1. F3 O1 V1 (P2_1/c): r2SCAN theoretical direct gap Eg,dir 3.846 eV
2. K5AuP2 (R-3m): PET-OMat-S (machine-learned potential) formation energy per atom -0.38 eV/atom
3. In1 Pd6 Ti1 (P4/mmm), neutral In_{Ti}, 32-atom cell, from the pure elements: r2SCAN defect formation enthalpy ΔHf 1.08 eV
4. (110) rutile TiO2 surface (P4_2/mnm), 9.8 Å film: r2SCAN electron affinity 5.97 eV; vs measured: TiO2 (rutile, P42/mnm): electron affinity 3.9 eV (approximate)
5. (101) Ir5 Sc4 Ti1 surface (P4/mmm), 12.2 Å film: r2SCAN E_surf 2.47 J/m2
6. Co4 Ir1 (I4/m): r2SCAN a-axis lattice constant 5.716 angstrom, c lattice constant 3.615 angstrom, volumetric mass density 12.03 g/cm³, nearest-neighbor distance averaged over all atoms 2.513 angstrom, smallest interatomic separation 2.504 angstrom
7. ordered Hg0.5Zn0.5S (Cm): r²SCAN+SOC hole effective mass (harmonic mean over directions) 0.268 mₑ
8. (001) O3 Pb2 surface (P2_1/c), 3.6 Å film: HISS ionisation energy 6.54 eV
9. Ti4InGa (C2/m), (110) surface, 11.4 Å film: LDA (remark: doubtful: it includes the strain energy of another functional's geometry) E_surf 2.18 J/m2
10. Hf1 Rh1 Sc1 Zn1 (P4mm), Al_{Zn}, 1 in 8: HSE06 (remark: doubtful: the cells may differ in a second way, such as a distortion that only some of them made, so their differences needn't come from the stated change) substitutional energy -0.42 eV
11. Cd5 Hg1 Se6 (Cm), Al_{Cd} (site 4 of 5), 1 in 15: r2SCAN theoretical largest energy gap near the Fermi level 0.745 eV, theoretical HOMO-LUMO gap 0.000 eV
12. Li3Ag3Au5 (Cm): PET-OMAD-S (machine-learned potential) aggregate shear-wave velocity VS 1.657 km/s, θD^el 220.3 K
13. Ca2PdAu (P4/mmm), neutral H interstitial, 32-atom cell, from the pure elements: HSE06 (remark: doubtful: it includes the strain energy of another functional's geometry) defect formation enthalpy ΔHf -0.29 eV
14. Hf2 Pt3 (I4/mmm): r2SCAN a-axis lattice constant 3.460 angstrom, c lattice constant 14.71 angstrom, volumetric mass density 17.77 g/cm³, nearest-neighbor distance averaged over all atoms 2.764 angstrom, smallest interatomic separation 2.740 angstrom
15. 2H-NbSe2 (P6_3/mmc), I_{Se}, 1 in 16: HSE06+D3(BJ) substitutional energy -0.56 eV
16. Nb2 Pd1 S3 Se3 (Cm), freestanding sheet, 1 layer: r²SCAN+D3(BJ) nearest-neighbor distance averaged over all atoms 2.443 angstrom, thickness excluding van der Waals radii 3.759 angstrom, a-axis lattice constant 3.319 angstrom, cell parameter along the b axis 18.51 angstrom
17. (010) B4 Mn1 surface (Pnnm), 16.0 Å film: PBEsol E_surf 4.19 J/m2
18. BaAg2GaGe, (100) film, about 9 Å thick (on the ordered crystal's own axes): PBEsol a-axis lattice constant 4.549 angstrom, cell parameter along the b axis 10.78 angstrom, nearest-neighbor distance averaged over all atoms 2.764 angstrom, thickness excluding van der Waals radii 6.958 angstrom
19. ordered In0.375Ga0.125Al0.5Sb (Pm), neutral Sb_{In} (site 2 of 3), 32-atom cell: r2SCAN mean radial shift ⟨Δr⟩ of the defect's first neighbours (negative if inward) 0.119 angstrom, maximum displacement of a host atom from its unrelaxed position 0.478 angstrom
20. Al2 Nb1 Rh1, (110) slab, about 8 Å thick (on the ordered crystal's own axes), with Co for the outermost Al: HSE06 electronic DOS in a window of about ±0.2 eV centered on the Fermi energy 0.450 states/eV per atom, degree of spin polarisation around EF 20.04 %, highest spin moment of any atom 1.950 μ_B
21. (100) C1 Hf1 Ti2 surface (Cmmm), 6.9 Å film: LDA (remark: doubtful: it includes the strain energy of another functional's geometry) E_surf 2.14 J/m2
22. (100) Bi1 Br1 Ca4 Te2 surface (I4/mmm), 9.4 Å film: GAM electron affinity 2.64 eV
23. Ag3 In1 (I4/mmm): OFR2 (remark: doubtful: the k-mesh, or the interpolation on it, may be too coarse) electronic DOS in a window of about ±0.4 eV centered on the Fermi energy 0.305 states/eV per atom
24. (010) Co1 Ni5 Pt6 surface (Cmmm), 17.1 Å film: r2SCAN vacuum work function 5.22 eV
25. (100) Hf1 Ni1 Si2 Ti1 surface (I-4m2), 7.6 Å film: HSE06 vacuum work function 4.08 eV
26. B4 Ta3 (Immm), Mo_{Ta} (12-fold site), 1 in 15: rev-vdW-DF2 electronic DOS in a window of about ±0.4 eV centered on the Fermi energy 0.289 states/eV per atom
27. Ag5 Cu1 (Amm2): r2SCAN electronic DOS in a window of about ±0.4 eV centered on the Fermi energy 0.271 states/eV per atom
28. Au6 Ca1 Zn6 (P6/mmm), neutral H_{i}, 39-atom cell: vdW-DF3-opt1 electronic DOS in a window of about ±0.4 eV centered on the Fermi energy 0.305 states/eV per atom
29. In2 Te3 (P1), Sn_{In} (4-fold site), 1 in 14: MACE-MPA-0+D3(BJ) (machine-learned potential) substitutional energy 0.10 eV
30. Ga1 O4 Sc1 Zn1 (R3m), neutral V_{Zn}, 28-atom cell: vdW-DF-C09 total spin magnetic moment of the cell 2 μ_B, highest spin moment of any atom 0.492 μ_B
31. TiRhCo2 (P4/mmm), neutral Ti-on-Rh antisite, 32-atom cell, from the pure elements: r²SCAN+rVV10 (remark: doubtful: the cells may be in different spin or electronic states, so their differences needn't come from the stated change) defect formation enthalpy ΔHf 0.50 eV
32. (0001) Co2 Ga1 Ge2 surface (P-3m1), 4.7 Å film: LDA E_surf 1.24 J/m2